Ge (111) with an YCu5 (10-10) overlayer, lattice match 2 was studied in r²SCAN+rVV10 (remark: this method failed a lab check: work of separation), where its work of interfacial separation equals 2.50 J m⁻².
cubic C (111) with an YGe (010) overlayer was studied in r²SCAN+rVV10, where its minimum distance across the interface d_min equals 2.11 Å.
Ir3Si (001) with a RuO2 (100) overlayer, lattice match 2 was studied in r²SCAN+rVV10, where its work of interfacial separation equals 2.96 J m⁻², its minimum distance across the interface d_min equals 1.64 Å and its ΔΦ (RuO2 relative to Ir3Si) equals 0.908 eV.
Within r²SCAN+rVV10, V2AlC (0001) with a TiN (100) overlayer, lattice match 2 is found to have a work of interfacial separation of 3.07 J m⁻², a minimum distance across the interface d_min of 2.07 Å and a ΔΦ (TiN relative to V2AlC) of -2.08 eV.
NaCl (110) with a Pt6Si5 (001) overlayer was studied in r²SCAN+rVV10 (remark: this method failed a lab check: work of separation), where its work of interfacial separation equals 0.518 J m⁻².
Within r²SCAN+rVV10 with HSE06 band edges, the YZn (100)/NaF (100) interface (remark: this method failed a lab check: a barrier's change between two metals on one substrate) is found to have an n-type Schottky barrier height of 3.07 eV and a p-type Schottky barrier height of 5.77 eV.
Within r²SCAN, Ta3CN2 (P-62m, hexagonal) is found to have a modulus of elasticity in shear of 224 GPa and a Young's modulus of 551 GPa.
Within r²SCAN+rVV10 with HSE06 band edges, the trigonal SiO2 (01-11)/LaNbO4 (110) heterojunction is found to have a valence-band edge of SiO2 above that of LaNbO4 of -1.20 eV and a conduction-band edge of SiO2 above that of LaNbO4 of 1.41 eV.
Ir2P (100) with a VN (100) overlayer, lattice match 3 was studied in r²SCAN+rVV10, where its work of interfacial separation equals 3.27 J m⁻², its minimum distance across the interface d_min equals 2.12 Å and its ΔΦ (VN relative to Ir2P) equals -1.37 eV.
Zn3Mo2O9 (001) with a BaS3 (101) overlayer was studied in r²SCAN+rVV10, where its work of interfacial separation equals 0.772 J m⁻², its minimum distance across the interface d_min equals 2.31 Å and its interfacial dipole equals -0.912 eV.
Within r²SCAN+rVV10 with HSE06 band edges, Fm-3m LiCl(100) on R-3m LiRhO2(0001) is found to have a valence-band edge of LiCl above that of LiRhO2 of -2.25 eV and a conduction-band edge of LiCl above that of LiRhO2 of 2.26 eV.
the SnSe2 (0001)/ZrSe2 (0001) heterojunction was studied in r²SCAN+rVV10 with HSE06 band edges, where its valence-band edge of SnSe2 above that of ZrSe2 equals -0.511 eV and its conduction-band edge of SnSe2 above that of ZrSe2 equals -0.0874 eV.